CH2C(C)O adsorbed on Ru(10-15)
functional: optB88-vdW//rev-vdW-DF2
remark: the same calculation in rev-vdW-DF2 missed its lab check
formation energy referenced to gas-phase CH<sub>4</sub>, H<sub>2</sub>O and H<sub>2</sub>: 2.00 eV

RhGe<sub>4</sub> in P3<sub>1</sub>21, DFT-r2SCAN optimised crystal structure
functional: r2SCAN + Boltzmann transport with a constant mean free path
remark: this method missed its lab check; so anisotropic that a polycrystal's value can lie far from the mean
normal Hall coefficient at 295 K (low field along a, negative for n-type conduction): 7.25 ×10⁻¹⁰ m³/C
low-field ordinary R<sub>H</sub> (295 K, H ∥ c): 22.5 ×10⁻¹⁰ m³/C
295 K ordinary Hall coeff. (low field, avg. over directions, − for electrons, + for holes): 12.3 ×10⁻¹⁰ m³/C